{"formula": "NbVSi3C5", "sg": "P3m1, trigonal", "xc": "DFT-PBEsol", "formation energy from the elements [eV/atom]": -0.02}
{"formula": "CdAuF5", "sg": "P-1, triclinic", "case": "in the CaAuF5 lattice", "xc": "DFT-HSE06", "calculated smallest direct gap [eV]": 4.388, "modulus of rigidity (Hill average) [GPa]": 10.44, "Young's modulus (Voigt–Reuss–Hill average) [GPa]": 25.51, "Poisson's ratio (Voigt–Reuss–Hill average)": 0.222, "aggregate compressional wave velocity V_P [km s⁻¹]": 2.379, "isotropic aggregate V_S [km s⁻¹]": 1.423}
{"formula": "D019 Fe3Ge", "sg": "P63/mmc", "case": "-3.6% biaxial strain in the (0001) plane, other dimensions held", "xc": "DFT-PBEsol", "mean distance to the closest neighbouring atom [angstrom]": 2.415, "min. Ge–1NN distance [angstrom]": 2.438, "largest Ge–ligand distance in the first coordination shell [angstrom]": 2.515}
{"formula": "ordered Ba0.5Sr0.5O2", "sg": "C2/m, monoclinic", "case": "4 GPa", "xc": "DFT-r2SCAN", "energy at which optical absorption first reaches 10 per micrometre [eV]": 6.623, "R(589 nm) [%]": 9.570, "n at 589 nm": 1.896, "absorption index k at 589 nm": 0.000, "n at 193 nm": 2.345, "absorption index k at 193 nm": 0.062}
{"formula": "ordered TlAlSe1.5S0.5", "sg": "Pm, monoclinic", "xc": "MACE-MPA-0 (machine-learned potential)", "atomic volume [Å3/atom]": 32.5}
{"formula": "La4ZnAg5", "sg": "Amm2", "xc": "PBEsol+D3(BJ)", "remark": "doubtful: it includes the strain energy of another functional's geometry", "formation energy from the elements [eV/atom]": -0.17}
{"formula": "In3BP2As2", "sg": "Cmm2, orthorhombic", "xc": "PET-OMat-S (machine-learned potential)", "Debye temperature from elastic constants [K]": 299.4}
{"formula": "Cu5SnSi", "sg": "P4/mmm, tetragonal", "case": "-3% strain along the [110] axis, no transverse cell relaxation", "xc": "DFT-PBEsol", "density of states within about 0.2 eV of the Fermi energy [states/eV per atom]": 0.275, "E(ε) − E(0) [meV per atom]": 7.647, "longitudinal stress in uniaxial tension (+) or compression (−) [GPa]": -5.893}
{"formula": "Sc5Ge3", "sg": "P63/mcm, hexagonal", "xc": "MACE-MPA-0 (machine-learned potential)", "atomic volume [Å3/atom]": 20.3}
{"formula": "BaPbTa2O6", "sg": "P4/mmm, tetragonal", "xc": "MACE-MPA-0 (machine-learned potential)", "modulus of rigidity (Hill average) [GPa]": 66.73, "Young's modulus (Voigt–Reuss–Hill average) [GPa]": 177.1, "elastic stiffness c11 [GPa]": 295.8, "elastic stiffness c12 [GPa]": 109.8, "elastic stiffness c13 [GPa]": 108.3, "elastic stiffness c33 [GPa]": 292.7}
{"formula": "Ba3N", "sg": "Cmme, orthorhombic", "xc": "DFT-PBEsol", "density of states within about 0.2 eV of the Fermi energy [states/eV per atom]": 1.099}
{"formula": "MgIn2Se2Te2", "sg": "C2, monoclinic", "case": "(001) biaxial strain, ε_∥ = -3.6%, ε_⊥ = 0", "xc": "DFT-HSE06", "calculated smallest direct gap [eV]": 1.810, "harmonic mean of the directional hole effective masses [m0]": 0.267, "E(ε) − E(0) [meV per atom]": 20.48, "half-trace of the in-plane stress tensor (compression negative) [GPa]": -3.050}
{"formula": "ordered In0.75Ga0.25Te0.25Se0.75", "sg": "Cm, monoclinic", "xc": "HSE06+D3(BJ)", "remark": "doubtful: it includes the strain energy of another functional's geometry", "energy relative to the Pm ordering with 39% unlike pairs [meV per atom]": 2.041}
{"formula": "C6H6S6", "sg": "P21/c, monoclinic", "case": "+1.6% axial strain in the [010] direction", "xc": "r2SCANh", "calculated smallest direct gap [eV]": 3.390}
{"formula": "PdNi5", "sg": "C2/m, monoclinic", "xc": "DFT-PBEsol", "mean distance d_avg of the 12 nearest atoms from the Pd site [angstrom]": 2.546}
{"formula": "C14H4Br6N4", "sg": "P-1", "xc": "rVV10", "modulus of rigidity (Hill average) [GPa]": 7.78, "Young's modulus (Voigt–Reuss–Hill average) [GPa]": 20.18, "Poisson's ratio (Voigt–Reuss–Hill average)": 0.297}
{"formula": "FeCo4Ni", "sg": "P6/mmm, hexagonal", "case": "in the FeCo4Pt lattice", "xc": "PBEsol+DMFT", "calculated energy gap [eV]": 0.00}
{"formula": "Sc4SiS4", "sg": "Cc, monoclinic", "xc": "DFT-PBEsol", "formation energy from the elements [eV/atom]": -1.48}
{"formula": "Hf2Ti2Al3", "sg": "P6/mmm, hexagonal", "xc": "DFT-r2SCAN", "atomic volume [Å3/atom]": 17.5}
{"formula": "Ni4CuAgIn6", "sg": "P2/m, monoclinic", "case": "+2.4% strain along the [100] axis, no transverse cell relaxation", "xc": "DFT-r2SCAN", "density of states within about 0.4 eV of the Fermi energy [states/eV per atom]": 0.443, "E(ε) − E(0) [meV per atom]": 5.382, "longitudinal stress in uniaxial tension (+) or compression (−) [GPa]": 3.812}
{"formula": "CuAlO2", "sg": "R3m", "xc": "DFT-PBEsol", "R(589 nm) [%]": 10.73, "n at 589 nm": 1.477, "absorption index k at 589 nm": 0.695, "n at 193 nm": 1.850, "absorption index k at 193 nm": 0.356}
{"formula": "TaNb6WC4", "sg": "P3m1, trigonal", "case": "biaxial ε_∥ = -0.5%, (0001) plane", "xc": "r2SCAN-L", "density of states within about 0.4 eV of the Fermi energy [states/eV per atom]": 0.413}
{"formula": "Ca2MoO4", "sg": "I4/mmm", "xc": "DFT-PBEsol", "atomic volume [Å3/atom]": 12.8}
{"formula": "C4H8N2Te4", "sg": "C2/m, monoclinic", "xc": "r2SCAN+D3(BJ)", "atomic volume [Å3/atom]": 15.9}